Simulation summary

## Al₈Ir₂W (space group Immm), 193Ir Mössbauer spectrum
r²SCAN results
ΔEQ(Ir): 2.89 mm/s
Vzz at the Ir nucleus: 16.3 ×10²¹ V/m²
EFG asymmetry parameter η at the Ir site: 0.98

## CuIr₂Zn₈ (space group Immm), 193Ir Mössbauer spectrum
r²SCAN results
ΔEQ(Ir): 2.20 mm/s
Vzz at the Ir nucleus: 12.4 ×10²¹ V/m²
EFG asymmetry parameter η at the Ir site: 0.98

## Au2Ga2Se3S (space group C2), 197Au Mössbauer spectrum
r²SCAN results
ΔEQ(Au): -4.14 mm/s
Vzz at the Au nucleus: -38.6 ×10²¹ V/m²
EFG asymmetry parameter η at the Au site: 0.26

## AgIrS₂ (space group P2₁/m), 193Ir Mössbauer spectrum
r²SCAN results
ΔEQ(Ir): 2.13 mm/s
Vzz at the Ir nucleus: 13.8 ×10²¹ V/m²
EFG asymmetry parameter η at the Ir site: 0.01

## CoGe₂IrMg₂ (space group Ibam), 193Ir Mössbauer spectrum
r²SCAN results
ΔEQ(Ir): 1.95 mm/s
Vzz at the Ir nucleus: 12.6 ×10²¹ V/m²
EFG asymmetry parameter η at the Ir site: 0.15

## petzite Ag₃AuTe₂, 197Au Mössbauer spectrum
r²SCAN results
ΔEQ(Au): -4.03 mm/s
Vzz at the Au nucleus: -38.0 ×10²¹ V/m²
EFG asymmetry parameter η at the Au site: 0.00

## AuCa₂Ge₄Zn₃ (space group P4̄m2), 197Au Mössbauer spectrum
r²SCAN results
ΔEQ(Au): -0.86 mm/s
Vzz at the Au nucleus: -8.12 ×10²¹ V/m²
EFG asymmetry parameter η at the Au site: 0.00

## IrMg (space group C2/m), 193Ir Mössbauer spectrum
r²SCAN results
ΔEQ(Ir): 1.90 mm/s
Vzz at the Ir nucleus: 11.1 ×10²¹ V/m²
EFG asymmetry parameter η at the Ir site: 0.85

## AgAuBaSe₂ (space group Cmme), 197Au Mössbauer spectrum
r²SCAN+rVV10 results
ΔEQ(Au): -4.09 mm/s
Vzz at the Au nucleus: -36.1 ×10²¹ V/m²
EFG asymmetry parameter η at the Au site: 0.64

## AuCu₉Pt₂ (space group P4/mmm), 197Au Mössbauer spectrum
r²SCAN results
ΔEQ(Au): -0.04 mm/s
Vzz at the Au nucleus: -0.42 ×10²¹ V/m²
EFG asymmetry parameter η at the Au site: 0.00

## AuCuPd₂Ti (space group P2₁/m), 197Au Mössbauer spectrum
r²SCAN results
ΔEQ(Au): 0.72 mm/s
Vzz at the Au nucleus: 6.32 ×10²¹ V/m²
EFG asymmetry parameter η at the Au site: 0.69

## Au₄In₂La (space group I4/mmm), 197Au Mössbauer spectrum
r²SCAN results
ΔEQ(Au): 0.23 mm/s
Vzz at the Au nucleus: 2.20 ×10²¹ V/m²
EFG asymmetry parameter η at the Au site: 0.14